compound	symmetry	system	experimental value	theory	result
WMoS<sub>2</sub>Se<sub>2</sub>	#156	-	-	GFN1-xTB (tight binding)	volume 18.1 Å^3/atom
AlSb (aluminum antimonide)	#166	at 2 GPa	AlSb (F-43m) at ambient pressure: density = 4.26 g/cm³ (300 K)	DFT-r2SCAN	length of lattice vector a 3.219 angstrom; unit-cell edge length c 14.62 angstrom; crystal density 5.647 g/cm3; average nearest-neighbor distance ⟨d<sub>NN</sub>⟩ 3.064 angstrom
CoZn	#191	no spin	-	DFT-PBE	volume 14.2 Å^3/atom
ZrW2Mo	P2/m	at 20 GPa	-	DFT-PBE	average DOS within approximately ±0.2 eV of the Fermi level 0.674 states/eV per atom; average v<sub>F</sub> 5.624 10⁵ m/s
Mg<sub>2</sub>ScNbO<sub>6</sub>	#123	-	-	DFT-r2SCAN	volume 12.5 Å^3/atom
CuIn	R-3m	-	-	DFT-PBE	average DOS within approximately ±0.2 eV of the Fermi level 0.367 states/eV per atom; average v<sub>F</sub> 11.86 10⁵ m/s
InS	-	sheet, +1.5% uniaxial strain in its plane, at right angles to a shortest lattice vector, other dimensions held	-	PBE+SOC	conduction-band effective mass 0.24 mₑ
Sr<sub>2</sub>AlNbO<sub>6</sub> (strontium aluminum niobate)	#123	-	-	PBE0@PBE	calculated E<sub>gap</sub> 3.20 eV